Simulation summary

LDA predicts that a (11$\bar{2}$0)-oriented Cd$_2$SeTe surface [P3m1] (8.8 Å slab) has an average nearest-neighbor distance of 2.601 Å, an extent of the slab's atomic coordinates along the surface normal of 7.346 Å and a shortest interatomic distance of 2.534 Å. PBEsol predicts that a (010)-oriented Ru$_2$GeSi surface [Pmn2$_1$] (11.7 Å slab) has an average nearest-neighbor distance of 2.441 Å, an extent of the slab's atomic coordinates along the surface normal of 10.80 Å and a shortest interatomic distance of 2.404 Å. PBE gives a (010)-oriented HfTiMo$_2$C$_4$ surface [C2/m] (4.7 Å slab) an average nearest-neighbor distance of 2.079 Å, an extent of the slab's atomic coordinates along the surface normal of 3.172 Å and a shortest interatomic distance of 2.022 Å. r2SCAN gives a (010)-oriented Ga$_3$AlAs$_2$P$_2$ surface [Cm] (3.9 Å slab) an average nearest-neighbor distance of 2.318 Å, an extent of the slab's atomic coordinates along the surface normal of 2.591 Å and a shortest interatomic distance of 2.278 Å.